Calculated properties

Within HSE06, substitutional H on the O site (site 1 of 2) in ScAlO$_{3}$ perovskite (1 in 24) is found to have a lattice constant a of 5.210 Å, a lattice constant b of 7.229 Å, a lattice constant c of 4.924 Å, a mean distance from the doped site to its 4 nearest neighbours of 2.043 Å and a change in volume per atom of 0.263 %. Within r2SCAN, substitutional Al on the Zn site in barium zinc silicide Ba$_{2}$ZnSi$_{3}$ (Fmmm, #69) (1 in 4) is found to have a lattice constant a of 8.357 Å, a lattice constant b of 10.29 Å, a lattice constant c of 14.48 Å, a mean distance from the doped site to its 3 nearest neighbours of 2.467 Å and a change in volume per atom of 0.411 %. Substitutional Se on the Br site (next to 5 Cs and 1 Rb) in ordered Cs$_{0.75}$Rb$_{0.25}$Br (Cmmm, #65) (1 in 16) was studied in HSE06, where its lattice constant a equals 10.35 Å, its lattice constant b equals 14.54 Å, its lattice constant c equals 5.106 Å, its mean distance from the doped site to its 6 nearest neighbours equals 3.664 Å and its change in volume per atom equals 0.319 %. intermetallic Pt$_{4}$AuSn (P2$_{1}$/m, #11) was studied in r2SCAN, where its lattice constant a equals 4.850 Å, its lattice constant b equals 5.814 Å, its lattice constant c equals 6.970 Å, its density equals 18.55 g/cm³, its mean distance to the nearest neighbour equals 2.787 Å and its β of the conventional cell equals 92.94 °.